compound, space group, system, theory, remark, result
Si(100)-2×1 saturated with one NH2 and one H per dimer (NH2 groups aligned on one side of the row), -, "band of the antisymmetric N-H stretch of NH2 bonded to Si (the lower in wavenumber of 2 such; one mode per cell) at the reacting site after the step N-H* + MoO2Cl2 → N-MoO2Cl* + HCl, 1.2 nm² cell", PBEsol, not checked against measurements; the product may have lower forms, infrared intensity per cell for polarization perpendicular to the surface 2.5 km/mol
glassy HfSiO4, -, "reaction Si-O + H2S → Si-SH + H-O of one molecule with one Si-O bond, at one 1.63 Å bond picked for a low transition state, with the attacked Si bonded to 4 O, and the leaving O to 1 Si and 1 Hf at an angle of 121° to the bond", PBE0-D3(BJ) on r²SCAN+rVV10 geometries, the same calculation in r2SCAN+rVV10 missed its lab check on reaction energies; a learned potential made the glass; other bonds change too; the search is unsure in glasses with a metal, "energy of reaction from the separated gas molecule and glass, negative when energetically favored 0.25 eV"
Ti(cyclo[CCHCHCHCH])(N(CH3)2)3 adsorbed on Si/Ti-terminated C54-TiSi2(131) (axes a < b < c), -, -, rev-vdW-DF2, "an adsorbate's ring lies on the surface, and has nearly left its metal; some starts fell apart, so it may be short-lived", "shortest interfacial Ti–Si bond, adsorbate Ti to surface Si 2.90 Å; minimum Ti-Ti bond length between adsorbate and surface 3.07 Å; shortest interfacial N–Ti bond, adsorbate N to surface Ti 2.12 Å; shortest interfacial C–Ti bond, adsorbate C to surface Ti 2.34 Å; maximum Ti–N bond distance in the adsorbate 2.11 Å; maximum C–N bond distance in the adsorbate 1.48 Å"
a (110) superlattice of rock-salt MgO and ZnO, -, "2 and 1 cation planes in turn, stress-free, space group Immm", r²SCAN+rVV10, not checked against measurements, average length of the bonds to magnesium 2.097 Å; length of the shortest bond to any magnesium atom 2.085 Å; effective number of neighbours coordinating magnesium 6; maximum Mg displacement from the ideal position 0.01 Å; average length of the bonds to zinc 2.124 Å; length of the shortest bond to any zinc atom 2.104 Å
"H_i defect in amorphous In-Zn oxide, cation ratio In:Zn = 1:1", -, "162-atom sample no. 1, Fermi level at the conduction band minimum, against ½H2", HSE06, "a learned potential made the glass; the activation energy is too high, to judge by measurements", ΔE_f(min) + ΔE_m(long-range) for charge state +1 -0.05 eV
bilayer of GaSe-type GaInS2 (S-Ga-In-S from the bottom) on PtSe2 in AbC BccB stacking, -, "sites lettered from the bottom, anions in capitals, strained to a common lattice", rev-vdW-DF2, not checked against measurements, electrostatic potential step Δφ across the slab (vacuum above minus below) -310.8 mV; frequency of the shearing vibration between rigid layers 13.1 cm^-1; ω_LBM (rigid layers) 27.0 cm^-1
InGaZnO4, P2/m, "W on In's site next to a vacancy of Zn, with its cations ordered, on the In site with 6 O neighbours at a mean 2.19 Å, net spin 0 μB at charge +1 and 1 μB at charge 0", r²SCAN, "one charge would lose its carrier to a band; from an extrapolated curve; such barriers missed their lab check, and real ones can be far lower", Marcus activation energy for electron capture by the defect in charge state +1 0.30 eV; Marcus barrier for valence-band hole capture by the 0 charge state 0.48 eV
wurtzite ZnO, P63mc, "Cu on Zn's site next to Li on Zn's site, charge -1, spin 1/2, about Cs symmetry, nucleus: Zn with 4 O at 1.97 to 1.98 Å, 3.25 Å from the atom with the most spin, mean of 2 alike", HSE06, -, ⁶⁷Zn quadrupolar coupling constant C_Q -0.71 MHz; Voronoi atomic spin population ρ 0.002 electrons; N_p↑ − N_p↓ in the atom's PAW sphere 0.001 electrons; N_d↑ − N_d↓ in the atom's PAW sphere 0.001 electrons